First-principles data

crystal  space group  theory  result
Ce3InRb4Se8  R-3m  r2SCAN+rVV10  distance between the nearest indium and selenium atoms 2.87 Å; distance between the nearest cerium and selenium atoms 2.97 Å; distance between the nearest rubidium and selenium atoms 3.41 Å
Ag3Br7Ce  Cm  r2SCAN+rVV10  distance between the nearest silver and bromine atoms 2.62 Å; distance between the nearest cerium and bromine atoms 2.78 Å
Sm4Fe3B6  C2/m  r2SCAN meta-GGA  B–B nearest-neighbor distance 1.79 Å; distance between the nearest iron and boron atoms 2.15 Å; Fe–Fe nearest-neighbor distance 2.55 Å; distance between the nearest samarium and boron atoms 2.69 Å
La2Co2In  Cmmm  r2SCAN meta-GGA  Co–Co nearest-neighbor distance 2.26 Å; distance between the nearest cobalt and indium atoms 3.05 Å; distance between the nearest lanthanum and cobalt atoms 3.06 Å